When gaseous Ga(allyl)3 (name: tris(allyl)gallium) is calculated with binary-encounter-Bethe (BEB) theory on G0W0 levels//ωB97X-D3(BJ) (remark: not checked against measurements), the total electron-impact ionization cross section at 70 eV is 27.7 Å², the total electron-impact ionization cross section at 100 eV is 26.8 Å², the total electron-impact ionization cross section at 200 eV is 21.2 Å², the total electron-impact ionization cross section at 500 eV is 12.6 Å² and the total electron-impact ionization cross section at 1000 eV is 7.74 Å².
We ran binary-encounter-Bethe (BEB) theory on G0W0 levels//ωB97X-D3(BJ) on gaseous SiCl2(NH2) (name: amidodichlorosilicon) (remark: not checked against measurements) and found that its total electron-impact ionization cross section at 70 eV is 12.7 Å², its total electron-impact ionization cross section at 100 eV is 12.1 Å², its total electron-impact ionization cross section at 200 eV is 9.32 Å², its total electron-impact ionization cross section at 500 eV is 5.32 Å² and its total electron-impact ionization cross section at 1000 eV is 3.19 Å².
When gaseous CFI (name: fluoroiodomethylene) is calculated with binary-encounter-Bethe (BEB) theory on G0W0 levels//ωB97X-D3(BJ) (remark: not checked against measurements), the total electron-impact ionization cross section at 70 eV is 8.03 Å², the total electron-impact ionization cross section at 100 eV is 7.71 Å², the total electron-impact ionization cross section at 200 eV is 6.06 Å², the total electron-impact ionization cross section at 500 eV is 3.55 Å² and the total electron-impact ionization cross section at 1000 eV is 2.15 Å².
We ran binary-encounter-Bethe (BEB) theory on G0W0 levels//ωB97X-D3(BJ) on gaseous SeCl(SH) (name: chloro(sulfanyl)selenium) (remark: not checked against measurements) and found that its total electron-impact ionization cross section at 70 eV is 12.0 Å², its total electron-impact ionization cross section at 100 eV is 11.2 Å², its total electron-impact ionization cross section at 200 eV is 8.35 Å², its total electron-impact ionization cross section at 500 eV is 4.65 Å² and its total electron-impact ionization cross section at 1000 eV is 2.76 Å².
When gaseous PdCl2(PMe3) (name: dichloro(trimethylphosphine)palladium) is calculated with binary-encounter-Bethe (BEB) theory on G0W0 levels//ωB97X-D3(BJ) (remark: not checked against measurements), the total electron-impact ionization cross section at 70 eV is 26.6 Å², the total electron-impact ionization cross section at 100 eV is 25.7 Å², the total electron-impact ionization cross section at 200 eV is 20.2 Å², the total electron-impact ionization cross section at 500 eV is 11.8 Å² and the total electron-impact ionization cross section at 1000 eV is 7.14 Å².
We ran binary-encounter-Bethe (BEB) theory on Hartree-Fock orbitals with an ωB97M-V threshold on gaseous VCl3(NHtBu) (name: (tert-butylamido)trichlorovanadium) (remark: not checked against measurements; its ionization threshold is unsure) and found that its total electron-impact ionization cross section at 70 eV is 23.4 Å², its total electron-impact ionization cross section at 100 eV is 22.9 Å², its total electron-impact ionization cross section at 200 eV is 18.4 Å², its total electron-impact ionization cross section at 500 eV is 10.9 Å² and its total electron-impact ionization cross section at 1000 eV is 6.61 Å².
When gaseous Hf(vinyl)(OMe)3 (name: trimethoxo(vinyl)hafnium) is calculated with binary-encounter-Bethe (BEB) theory on G0W0 levels//ωB97X-D3(BJ) (remark: not checked against measurements), the total electron-impact ionization cross section at 70 eV is 24.8 Å², the total electron-impact ionization cross section at 100 eV is 24.4 Å², the total electron-impact ionization cross section at 200 eV is 19.7 Å², the total electron-impact ionization cross section at 500 eV is 11.7 Å² and the total electron-impact ionization cross section at 1000 eV is 7.16 Å².
When gaseous La(OEt)3 (name: triethoxolanthanum) is calculated with binary-encounter-Bethe (BEB) theory on Hartree-Fock orbitals with an ωB97M-V threshold (remark: not checked against measurements), the total electron-impact ionization cross section at 70 eV is 26.4 Å², the total electron-impact ionization cross section at 100 eV is 26.1 Å², the total electron-impact ionization cross section at 200 eV is 21.2 Å², the total electron-impact ionization cross section at 500 eV is 12.6 Å² and the total electron-impact ionization cross section at 1000 eV is 7.70 Å².
We ran binary-encounter-Bethe (BEB) theory on G0W0 levels//ωB97X-D3(BJ) on gaseous NbFCl2 (name: dichlorofluoroniobium) (remark: not checked against measurements) and found that its total electron-impact ionization cross section at 70 eV is 12.7 Å², its total electron-impact ionization cross section at 100 eV is 12.4 Å², its total electron-impact ionization cross section at 200 eV is 9.91 Å², its total electron-impact ionization cross section at 500 eV is 5.86 Å² and its total electron-impact ionization cross section at 1000 eV is 3.57 Å².
We ran binary-encounter-Bethe (BEB) theory on G0W0 levels//ωB97X-D3(BJ) on gaseous MoCl4(PMe3) (name: tetrachloro(trimethylphosphine)molybdenum) (remark: not checked against measurements) and found that its total electron-impact ionization cross section at 70 eV is 32.6 Å², its total electron-impact ionization cross section at 100 eV is 31.2 Å², its total electron-impact ionization cross section at 200 eV is 24.0 Å², its total electron-impact ionization cross section at 500 eV is 13.8 Å² and its total electron-impact ionization cross section at 1000 eV is 8.27 Å².
When gaseous SiMe(NCO) (name: (isocyanato)(methyl)silicon) is calculated with binary-encounter-Bethe (BEB) theory on G0W0 levels//ωB97X-D3(BJ) (remark: not checked against measurements), the total electron-impact ionization cross section at 70 eV is 11.2 Å², the total electron-impact ionization cross section at 100 eV is 10.9 Å², the total electron-impact ionization cross section at 200 eV is 8.71 Å², the total electron-impact ionization cross section at 500 eV is 5.14 Å² and the total electron-impact ionization cross section at 1000 eV is 3.12 Å².
When gaseous Sn(NHMe)4 (name: tetrakis(methylamido)tin) is calculated with binary-encounter-Bethe (BEB) theory on G0W0 levels//ωB97X-D3(BJ) (remark: not checked against measurements), the total electron-impact ionization cross section at 70 eV is 27.4 Å², the total electron-impact ionization cross section at 100 eV is 26.5 Å², the total electron-impact ionization cross section at 200 eV is 20.9 Å², the total electron-impact ionization cross section at 500 eV is 12.1 Å² and the total electron-impact ionization cross section at 1000 eV is 7.33 Å².